DFT results

When TS1 of aqueous Ta-N scission by HF in the surface-oxidised Ta nitride cluster model TaO(OH)₂-NHTaO(OH)₂ (3 further explicit waters, etchant at 1 mol/L, a path on which the metal first binds the new group; at this point: Ta-F forms and H transfer) is calculated with ωB97M-V/SMD//B3LYP-D4, the Ta-N WBO (bond to leaving group) is 0.44 and the Wiberg bond index of the forming Ta–F bond is 0.06.